Computed values

Mg₃BeFe₄P₁₆O₄₈ (P2, monoclinic) was studied in r2SCAN+U, where its density equals 3.05 g/cm³ and its energy above competing phases equals 20 meV/atom.
CuIn₃₁Te₁₆S₃₂ (Cm, monoclinic) (ISPIN = 1) was studied in r2SCAN+rVV10, where its density equals 4.52 g/cm³ and its cohesive energy equals 3.39 eV/atom.
AgCuCdSiTe₄ (I-4, tetragonal) was studied in r2SCAN+rVV10, where its density equals 5.84 g/cm³, its energy above competing phases equals 12 meV/atom and its cohesive energy equals 3.11 eV/atom.
Measurements on Ag2S (P21/c) find a cohesive energy of 3.03 eV per atom (heats of formation). Measurements on Ag2S (acanthite, P21/c) find a density of 7.2 g/cm³ (printed as specific gravity). Within DFT (r2SCAN), Ag₂S (P2₁2₁2₁, orthorhombic) is found to have a density of 7.50 g/cm³, an energy above competing phases of 21 meV/atom, a cohesive energy of 3.00 eV/atom and a states at Fermi level of 0.02 per eV per atom.
When IrAsSe (pyrite type, Pa-3) is measured, the density is 10.97 g/cm³ (298 K, X-ray density). Within r2SCAN+rVV10, IrAsSe (P2₁3, cubic) is found to have a density of 10.89 g/cm³, an energy above competing phases of 8 meV/atom and a cohesive energy of 5.07 eV/atom.
Within DFT (r2SCAN), Zr₁₆BeBC₈O₆ (P2/m, monoclinic) (ISPIN = 1) is found to have a density of 6.70 g/cm³, a cohesive energy of 7.21 eV/atom and a states at Fermi level of 0.299 per eV per atom.
Within optB86b-vdW, ZnGaAsS (R3m) is found to have a density of 4.67 g/cm³ and an energy above competing phases of 38 meV/atom.
Ag₃TaSe₄ (P-43m, cubic) was studied in DFT (r2SCAN), where its density equals 5.64 g/cm³, its energy above competing phases equals -45 meV/atom and its cohesive energy equals 3.82 eV/atom.
CaZn7Ni8O16 (R-3m) was studied in r2SCAN+U, where its density equals 6.57 g/cm³ and its energy above competing phases equals 68 meV/atom.
Within r2SCANh, Pb₁₅TaTe₂₄ (P1, triclinic) is found to have a density of 7.27 g/cm³ and an energy above competing phases of 125 meV/atom.
Within r2SCAN+U, Al₂CrF₉ (P-3m1, trigonal) is found to have a density of 3.11 g/cm³ and an energy above competing phases of 25 meV/atom.
PrRh₂Pb (Fm-3m, cubic) was studied in DFT (r2SCAN), where its density equals 11.42 g/cm³, its energy above competing phases equals 113 meV/atom and its states at Fermi level equals 0.64 per eV per atom.
CoPt₃Si₈ (Pm-3m, cubic) was studied in DFT (r2SCAN), where its density equals 8.01 g/cm³, its energy above competing phases equals 13 meV/atom, its cohesive energy equals 5.35 eV/atom and its states at Fermi level equals 0.15 per eV per atom.
MgBe₂Te₃ (Cmc2₁, orthorhombic) was studied in DFT (r2SCAN), where its density equals 4.53 g/cm³, its energy above competing phases equals 34 meV/atom and its cohesive energy equals 3.32 eV/atom.
Within r2SCAN+rVV10, La₄Sb₂Te (I-42d, tetragonal) is found to have a density of 6.86 g/cm³, an energy above competing phases of 36 meV/atom, a cohesive energy of 4.99 eV/atom and a states at Fermi level of 0.97 per eV per atom.
Ag3ScCl6 (R-3) was studied in r2SCAN+rVV10, where its density equals 4.22 g/cm³ and its cohesive energy equals 3.55 eV/atom.
Within r2SCAN+U, IrVO₅ (Pnma, orthorhombic) is found to have a density of 5.01 g/cm³ and an energy above competing phases of 73 meV/atom.
Within r2SCAN+rVV10, BaAg2Ge2 (I4/mmm) is found to have a density of 7.33 g/cm³, an energy above competing phases of 13 meV/atom, a cohesive energy of 3.71 eV/atom and a states at Fermi level of 0.34 per eV per atom.
Ca2ZnGe2O7 (P-421m) was studied in DFT (r2SCAN), where its density equals 4.10 g/cm³, its energy above competing phases equals 29 meV/atom and its cohesive energy equals 5.13 eV/atom.
Cd₃Se₂S (Cmc2₁, orthorhombic) was studied in r2SCAN+rVV10, where its density equals 5.36 g/cm³, its energy above competing phases equals 2 meV/atom and its cohesive energy equals 2.82 eV/atom.
Within rev-vdW-DF2, Cu(NH₃)₂(C₂N₃)₂ (P2₁/c, monoclinic) is found to have a density of 1.79 g/cm³ and an energy above competing phases of 234 meV/atom.
Within r2SCAN+rVV10, La₃MgBi₅ (P6₃/mcm, hexagonal) is found to have a density of 9.06 g/cm³, an energy above competing phases of 46 meV/atom, a cohesive energy of 3.92 eV/atom and a states at Fermi level of 0.57 per eV per atom.
Ca6Tl5 (Immm) was studied in r2SCAN+rVV10, where its density equals 6.31 g/cm³, its energy above competing phases equals 36 meV/atom, its cohesive energy equals 2.76 eV/atom and its states at Fermi level equals 0.50 per eV per atom.
Within DFT-PBEsol, Y2Te5 (Cmcm) is found to have a density of 6.76 g/cm³, an energy above competing phases of -4 meV/atom and a states at Fermi level of 0.18 per eV per atom.
Within DFT (r2SCAN), CdZn₂S₃ (Cmc2₁, orthorhombic) is found to have a density of 4.40 g/cm³, an energy above competing phases of 5 meV/atom and a cohesive energy of 3.07 eV/atom.
La₂O₂Te (I4/mmm, tetragonal) was studied in r2SCAN+rVV10, where its density equals 6.57 g/cm³, its energy above competing phases equals -220 meV/atom and its cohesive energy equals 6.67 eV/atom.
Within DFT (r2SCAN), Ag₂SnTe₃ (Cc, monoclinic) is found to have a density of 5.91 g/cm³, an energy above competing phases of -3 meV/atom and a cohesive energy of 2.80 eV/atom.
τ-Ti₃Co₂₀B₆ was studied in DFT-PBEsol, where its density equals 8.30 g/cm³, its energy above competing phases equals -10 meV/atom and its states at Fermi level equals 0.88 per eV per atom.
Within DFT (r2SCAN), Ca₃Pt₂Ga₂ (Pbcm, orthorhombic) is found to have a density of 6.90 g/cm³, an energy above competing phases of -32 meV/atom, a cohesive energy of 4.26 eV/atom and a states at Fermi level of 0.37 per eV per atom.
Within DFT (r2SCAN), NbCuGa (Amm2, orthorhombic) is found to have a density of 8.72 g/cm³, an energy above competing phases of 52 meV/atom, a cohesive energy of 4.65 eV/atom and a states at Fermi level of 0.36 per eV per atom.
Within r2SCAN+U, Sr₁₆Mn₇RuMo₈O₄₈ (P-1, triclinic) is found to have a density of 5.57 g/cm³ and an energy above competing phases of 10 meV/atom.
Sr₂RhHfO₆ (C2/m, monoclinic) was studied in DFT (r2SCAN), where its density equals 7.16 g/cm³, its energy above competing phases equals 0 meV/atom, its cohesive energy equals 6.00 eV/atom and its states at Fermi level equals 0.38 per eV per atom.